Computed values

At the r2SCAN+rVV10 level, a rearranged form of fluorinated β-Ga2O3(010), with terminal F and bridging F, after replacing 2.9 O per nm² by 2 F each (1.37 nm² cell) (remark: a rebuilt layer, which a real surface needn't reach; from a provisional projection) shows an average ICOHP of intact back bonds to F and O before modification, for surface Ga that bonds to 1 added F of -4.77 eV and a mean ICOHP of the unbroken Ga–F and Ga–O backbonds after surface modification (surface Ga bound to 1 of the added F atoms) of -4.89 eV.